First-principles data

Crystal & Symmetry & Case & Theory & Result \\
\hline
CdBr2 & R-3m & sheet, 1 layer & rVV10 & ionization potential 7.31 eV \\
NbTaSi & Fmmm, no. 69 & (110) face, 8.8 Å slab & hybrid DFT (HSE06) & calculated electronic band gap 0.00 eV \\
Rh$_{3}$Ir & Pm$\bar{3}$m, no. 221 & - & r2SCAN+SOC & DOS near E$_{F}$ (about ±0.2 eV) 1.206 states/eV per atom; ⟨v$_{F}$⟩ 4.989 10⁵ m/s \\
RuY$_{7}$I$_{12}$ & R$\bar{3}$, no. 148 & $\mathrm{Sc_{Y}}$ (6-fold site), on 1 of 14 sublattice sites & SevenNet-0 (machine-learned potential) & substitution energy 0.45 eV \\